Simulation summary

bare NiSi(010), in the setting Pnma, whose b is the shortest axis, surface Ni atom (bonded to 6 Si, and to N of the adsorbate; 1.7 Å below the adsorbate-free surface's top heavy atom) beside adsorbed atomic N, coverage 0.89 per nm²
functional: RPBE ΔSCF on r2SCAN+rVV10 geometries
remark: its lab check passed, but had no case like this; the thin slab distorts; the surface is metastable, as it has a lower form; its calibration, in a metal, may not carry over
Fermi-referenced Ni 2p3/2 XPS binding energy calibrated to a single measured peak: 853.28 eV